First-principles data

Li₂PbGeS₄ [No. 121] / MS2 / formation energy -0.9 eV/atom